DFT results

- BN [No. 186], hexagonal wurtzite, shear plane (10-10), shear direction [-12-10], cell otherwise free to deform: DFT (r2SCAN) (remark: this method missed its lab check) ideal shear strength τ_max (first peak of true stress vs. strain) 70.7 GPa, theoretical shear strength normalised by the shear modulus 0.168
- CoSi [No. 198], B20 structure, shear plane (001), shear direction [100], other stress components held at zero: DFT-PBEsol (remark: the same calculation in r2SCAN missed its lab check) ideal shear strength τ_max (first peak of true stress vs. strain) 18.0 GPa
- GaP [F-43m], in shear on (111) along [11-2], other stresses relaxed: DFT-PBEsol (remark: the same calculation in r2SCAN missed its lab check; another distortion may set in much earlier) ideal shear strength τ_max (first peak of true stress vs. strain) 6.62 GPa
- Ge [Fd-3m], ordered alloy with Pb on 1 of 16 Ge sites, neutral Ge15Pb cell of symmetry F-43m, in shear on (111) along [11-2], other stresses relaxed: DFT-PBEsol (remark: not checked against measurements; earlier instabilities weren't tested) ideal shear strength τ_max (first peak of true stress vs. strain) 3.77 GPa, shear strain (engineering) at peak stress 24.5 %, relative change in theoretical shear strength compared with the undoped material -20.4 %